Calculated properties

rev-vdW-DF2 predicts that HCO adsorbed on the Al/Co-terminated CoAl(110) surface (remark: this method missed its lab check) has a formation energy (against CH4(g), H2O(g) and H2(g)) of 0.85 eV. r2SCAN+rVV10 predicts that Ce-doped tetragonal Hf0.5Zr0.5O2 (P42/nmc) with 12.5% of the cation sites substituted (in-plane lattice fixed to the polar phase's (001) plane at 0% biaxial strain, most stable orientation of this phase, one Hf14Zr14Ce4O64 special quasirandom structure) has a volume per cation site of 34.39 Å³ and a mean in-plane stress (positive if tensile) of 1.3 GPa. r2SCAN+rVV10 predicts that the reaction Si-H* + Sn(NMe2)4 → Si-Sn(NMe2)3* + HNMe2 (ligand exchange on a hydrogen-ended surface) on Si(100)-(2×1)-H with singly H-terminated dimer atoms (lateral cell area of 1.18 nm²) has a length of the new Sn-Si bond in the product of 2.59 Å. r2SCAN gives Co at the (10-13)[1-210] symmetric tilt boundary in hexagonal close-packed Ru (Ru-site substitution, solute areal density 4.5 nm⁻²) (remark: the functionals differ on the solute's moment) a magnetic moment of the Co solute of 1.82 μB.